Calculated properties

H-covered Si(110) with one adatom bound to each topmost Si, etch step (*Si)(*SiH)2SiCl + HF(g) → (*Si)(*SiH)SiClF + *SiH2 (HF breaking the Si-Si chain bond), 1.25 nm² surface cell by HSE06-D3(BJ)//r2SCAN+rVV10 with a CCSD(T) cluster correction (remark: r2SCAN+rVV10 missed its lab check on barriers) -> E_act (adsorbed reactants → TS) 2.49 eV, saddle-point energy relative to the separated-reactant asymptote 2.31 eV, backward activation energy Ea,b 2.04 eV
gas-phase ion-pair formation e⁻ + SeMe(NHtBu) → Se(NHtBu)⁺ + CH3⁻ + e⁻ by ωB97M-V//ωB97X-D3(BJ) (remark: not checked against measurements) -> reaction threshold energy from thermochemistry at 0 K 9.98 eV